compound  space group  case  method  remark  density of electronic states g(E) within roughly 0.4 eV on either side of the Fermi level [states/eV per atom]
Zn7Al  Fm-3m, no. 225  neutral missing Al atom, periodic cell with 32 atoms  DFT-r2SCAN  doubtful  0.317